Computed values

Compound; Space group; Case; Method; Atomic volume [Å³ per atom]
AsBa₂O₆V; P4/mmm; -; PET-OMat-S (machine-learned potential); 13.4
Au₂Hf; I4/mmm; at p = 4 GPa; DFT (PBEsol); 17.5